DFT results

ZrCa35N12Te18 (P1), (1 0 1) face by r²SCAN+rVV10 -> γ_surf 0.83 J/m2
BiInTeO6 (P-31c), (10-10) surface by r2SCAN -> γ_surf 0.99 J/m2
In3AsSe3 (Cm), (0 0 1) face by r²SCAN+rVV10 (remark: may be polar) -> γ_surf 0.62 J/m2
Ga2TiMg (P4/mmm), (1 1 0) face by r2SCAN -> γ_surf 1.10 J/m2
WCd3Hg8Te12 (P1), (1 0 1) face by r²SCAN+rVV10 (remark: perhaps lowered by a distortion) -> γ_surf 0.29 J/m2
SbAsSe3 (Pnma), (0 0 1) face by r²SCAN+rVV10 -> γ_surf 0.20 J/m2
Ta4Ba3O12 (Im-3m), (3 1 0) face by r2SCAN -> γ_surf 1.29 J/m2
BiCsSiS4 (P2_1/c), (1 0 -1) face by r²SCAN+rVV10 -> γ_surf 0.30 J/m2
MoTa5 (P4/mmm), (0 0 1) face by LDA -> γ_surf 3.00 J/m2
Bi11AsF36 (C2), (001) surface by r2SCAN (remark: perhaps lowered by a distortion) -> γ_surf 0.39 J/m2
Ni6CaSi4 (P-6m2), (10-10) face, non-spin-polarized by r2SCAN -> γ_surf 1.77 J/m2
In4NiMg (I4/mcm), (1 0 3) face, non-spin-polarized by r2SCAN -> γ_surf 0.64 J/m2
PbGaZnSb3 (Imm2), (1 0 5) face by r²SCAN+rVV10 -> γ_surf 0.56 J/m2
AlV2C MAX phase (P6_3/mmc), (0001) face by r2SCAN -> γ_surf 2.50 J/m2
V3TiC (Pnma), (1 0 3) face by r2SCAN -> γ_surf 2.72 J/m2
TiBe8Sn7As12P4 (P1), (101) surface by r2SCAN (remark: may be polar) -> γ_surf 0.95 J/m2
TiHfCN (R3m), (10-14) face by r2SCAN -> γ_surf 1.62 J/m2
NiHg7Rb16F32 (Pmmm), (0 1 0) face by r2SCAN -> γ_surf 0.24 J/m2
L12-ordered Au3Cu, (2 2 1) face by r2SCAN -> γ_surf 1.08 J/m2
GaZr4C3 (P6_3/mmc), (0001) face by r2SCAN -> γ_surf 2.06 J/m2
Mn3Ta (P3m1), (01-11) face by r2SCAN -> γ_surf 2.43 J/m2
kagome-staircase V2Ni3O8, (1 1 0) face by r²SCAN+U -> γ_surf 1.06 J/m2
FeTb2C4 (Ibam), (0 1 0) face by r2SCAN -> γ_surf 0.97 J/m2
SrPd2Al (Pnma), (011) surface by r2SCAN -> γ_surf 0.89 J/m2
ZnV2O6 (Pbcn), (310) surface by r2SCAN -> γ_surf 0.58 J/m2
Sn3AuBa (I4mm), (1 0 0) face by LDA -> γ_surf 0.65 J/m2
cubic Laves phase Rh2Gd, (1 0 0) face by r2SCAN -> γ_surf 1.84 J/m2
Zr2V3Ru (P63/mmc), (20-23) surface by r2SCAN -> γ_surf 2.53 J/m2
InBe2Zr2 (P4/mbm), (2 1 1) face by r2SCAN -> γ_surf 2.03 J/m2
MnP-type IrSi (Pnma), (111) surface by r2SCAN -> γ_surf 2.07 J/m2
In2Ag2Ba (Pnma), (0 1 3) face by r2SCAN -> γ_surf 0.69 J/m2
Zn4TeSe2S (I-42m), (1 0 2) face by r2SCAN -> γ_surf 0.40 J/m2